DFT results

Calculations on P incorporated on the S sublattice (next to 3 Mo) in MoVS4 in P-6m2, no. 187 (1 in 16) with r2SCAN+D3(BJ) yield a density of states within about 0.4 eV of the Fermi level of 0.291 states/eV per atom, a spin polarisation near the Fermi level of -27.94 %, a net spin moment of the cell of 3.673 μB and a largest spin moment on one atom of 0.856 μB.

Calculations on CdZn3S2Se2 in P3m1, no. 156 with PET-OMat-S+D3(BJ) (machine-learned potential) yield a shear modulus (Hill average) of 24.84 GPa, a Young's modulus (Hill average) of 65.89 GPa, an elastic constant C11 of 94.38 GPa, an elastic constant C12 of 48.05 GPa, an elastic constant C13 of 40.90 GPa and an elastic constant C33 of 122.9 GPa.

Calculations on Pb substituting for Ti (next to 2 C and 4 N) in Ti2CN in Pmmn (25% Pb) with AM05 yield a density of states within about 0.4 eV of the Fermi level of 0.370 states/eV per atom.

Calculations on an isolated sheet of CuSnO2 in P4mm, no. 99 (3 layers) with LDA (remark: doubtful: the k-mesh, or the interpolation on it, may be too coarse) yield a work function of 5.61 eV.

Calculations on As incorporated on the Sb sublattice in Ga2Al2P3Sb in R3m, no. 160 (1 in 4) with GGA-PBE yield a calculated widest gap near the Fermi level of 0.433 eV and a calculated gap between filled and empty levels of 0.433 eV.

With GGA-PBE, we obtain for the (11-20) surface of InAl2P3 in P3m1 (8.0 Å film) an electron affinity of 4.14 eV.

With LDA, we obtain for an isolated sheet of Hf3SSe5 in R3, no. 146 (2 layers) an electron affinity of 5.31 eV.

Calculations on Bi incorporated on the Si sublattice in β-Y2Si2O7 (1 in 6) with GGA-PBE (remark: doubtful: it includes the strain energy of another functional's geometry) yield a substitution energy of 7.38 eV.

With WC, we obtain for a (010)-oriented surface of SnSiO4 in Cmmm, no. 65 (12.9 Å film) a calculated band gap of 1.16 eV.

With PBE+D3, we obtain for neutral Mg on the Zn site in Mg2CdZnO4 in Pm, no. 6 (32-atom cell, from the pure elements) (remark: doubtful: it includes the strain energy of another functional's geometry) a formation energy of -2.22 eV.

With GGA-PBE, we obtain for a (010)-oriented surface of Hf2TiN3 in Immm, no. 71 (8.9 Å film) a surface energy of 1.46 J/m2.

With GGA-PBEsol, we obtain for TaSiC2 in R3m, no. 160 a lattice constant a of 3.190 Å, a lattice constant c of 16.57 Å, a density of 7.950 g/cm³, a mean distance to the nearest neighbour of 1.956 Å and a shortest distance between two atoms of 1.917 Å.

With r²SCAN, we obtain for a (11-20)-oriented surface of YGa2 in P6/mmm, no. 191 (8.5 Å film) (remark: doubtful: it includes the strain energy of another functional's geometry) a surface energy of 1.42 J/m2.

With GGA-PBE, we obtain for Al incorporated on the Si sublattice (site 4 of 8) in SnGe3Si8 in P3m1, no. 156 (1 in 24) a lattice constant a of 3.994 Å, a lattice constant c of 19.59 Å, a mean distance from the doped site to its 4 nearest neighbours of 2.462 Å and a change in volume per atom of 0.610 %.

With PBEsol+D3, we obtain for Bi incorporated on the Se sublattice (site 2 of 2) in Al4TeSe2S in P3m1, no. 156 (1 in 8) (remark: doubtful) a calculated widest gap near the Fermi level of 0.462 eV.

Calculations on an isolated sheet of Sn2GeSe6 in P-31m, no. 162 (2 layers) with GGA-PBE yield an ionization potential of 5.80 eV.

With SCAN, we obtain for N incorporated on the O sublattice (6-fold site) in Sr2HfTiO6 in I4/m, no. 87 (16.7% N) a net spin moment of the cell of 1 μB and a largest spin moment on one atom of 0.563 μB.

With LDA, we obtain for NiClI in R3m, no. 160 a formation energy of -0.52 eV/atom.

With SevenNet-0 (machine-learned potential), we obtain for a neutral O vacancy defect (site 2 of 3) in GeSi3O8 in Cmmm, no. 65 (24-atom cell, from the pure elements) a formation energy of 5.60 eV.

With PW91, we obtain for neutral Zr on the Hf site (site 2 of 2) in Hf3ZrO8 in Amm2, no. 38 (24-atom cell) a calculated widest gap near the Fermi level of 4.325 eV and a calculated gap between filled and empty levels of 4.325 eV.

Calculations on InAlO3 in R3c with GGA-PBEsol yield a formation energy of -2.32 eV/atom.

Calculations on cubic GaSb with GGA-PBEsol yield a volume of 28.5 Å³/atom.

With GGA-PBE, we obtain for MgCd2Co3O6 in Cm, no. 8 a spin polarisation near the Fermi level of -88.37 % and a largest spin moment on one atom of 2.421 μB.

Calculations on a neutral O vacancy defect (site 3 of 3) in MgGeO3 in C2/m, no. 12 (30-atom cell, from the pure elements) with GGA-PBE yield a formation energy of 3.35 eV.